With HSE06, we obtain for monoclinic AlIn2P2As (Cm) (remark: doubtful: it includes the strain energy of another functional's geometry) a ΔE_mix vs. Cm In3P2As and Cm Al3P2As of 11.86 meV/atom.